Simulation summary

HSE06 gives Si2GeSn(010) in Fmm2, #42 (14.5 Å film, hydrogen-capped) a theoretical minimum direct band gap of 1.172 eV.
HISS gives a slab cut parallel to the (11-20) plane of RbScS2 (about 10 Å thick, with Na for the outermost Rb) a theoretical minimum direct band gap of 3.022 eV.